Computed values

## NbSe$_2$F (space group Amm2, No. 38)
MACE-MPA-0 (machine-learned potential) results
V/N: 27.7 Å3/atom

## NbInBa$_2$O$_6$ (space group P4/mmm, No. 123), at 6 GPa
DFT (PBE) results
V/N: 14.2 Å3/atom

## AlGaAsSb (space group R3m, No. 160), -0.8% biaxial strain in the (0001) plane
MACE-MPA-0 (machine-learned potential) results
V/N: 26.1 Å3/atom

## MgNi4PbSi2 (space group P-6m2)
SevenNet-0 (machine-learned potential) results
remark: doubtful: it relaxed to a cell whose proportions differ from the given one's by over 8%
V/N: 14.6 Å3/atom

## RbSbV2O7 (space group P2/c)
PBE+U results
V/N: 14.3 Å3/atom

## ordered Ge$_{0.4}$Si$_{0.6}$C (space group R3m, No. 160)
optB88-vdW results
V/N: 12.3 Å3/atom

## As$_2$O$_2$Te (space group R3m, No. 160)
rev-vdW-DF2 results
V/N: 17.1 Å3/atom

## ZnCdTe2 (space group P3m1), -0.75% uniaxial strain along [11-20]
bond-order (force field) results
V/N: 30.6 Å3/atom

## SnNiCoSi (space group P4mm, No. 99), -1% biaxial strain in the (001) plane
DFT (PBE) results
V/N: 14.4 Å3/atom

## LaAlH6 (space group R-3m), +0.5% biaxial strain in the (0001) plane
MACE-MPA-0+D3(BJ) (machine-learned potential) results
V/N: 9.5 Å3/atom

## GeBiSbTe4 (space group P2), +2.4% biaxial strain in the (001) plane
DFT (PBE) results
V/N: 34.8 Å3/atom

## TiAlSnLaO$_6$ (space group F-43m, No. 216)
PET-OMAD-S (machine-learned potential) results
V/N: 11.3 Å3/atom

## AlW$_2$Nb (space group Fm-3m, No. 225)
DFT (PBE) results
V/N: 16.3 Å3/atom

## spinel Cr$_2$HgS$_4$
DFT (PBEsol) results
V/N: 18.8 Å3/atom

## ZrZnLa$_2$O$_6$ (space group R-3, No. 148)
DFT (PBEsol) results
V/N: 13.1 Å3/atom

## GeHf2O6 (space group C2)
DFT (PBE) results
V/N: 21.2 Å3/atom